Calculated properties

Crystal & Space group & Case & Functional & Remark & Result \\
\hline
alpha-quartz GeO2 & P3121 & interstitial Ru & r2SCAN & this charge state isn't settled & distance from the Ru atom to its nearest neighbour, O (charge +4) 1.85 Å; distance from the Ru atom to its nearest neighbour, O (charge +3) 1.92 Å \\
tetragonal lead titanium oxide & - & Ru$_{\mathrm{i}}$ & r2SCAN & - & distance from the Ru atom to its nearest neighbour, O (charge +4) 1.91 Å; distance from the Ru atom to its nearest neighbour, O (charge +1) 2.06 Å; distance from the Ru atom to its nearest neighbour, O (charge 0) 2.06 Å \\
baddeleyite (zirconium oxide) & - & Ru$_{\mathrm{Zr}}$ & HSE06 & - & distance from the Ru atom to its nearest neighbour, O (charge -4) 2.04 Å; displacement of the Ru atom from the lattice site (charge -4) 0.54 Å \\
tetragonal perovskite barium titanium oxide & - & Ru$_{\mathrm{Ba}}$ & DD-RSH-CAM & the perfect host is probably unstable at 0 K & distance from the Ru atom to its nearest neighbour, O (charge -2) 2.08 Å; displacement of the Ru atom from the lattice site (charge -2) 1.73 Å \\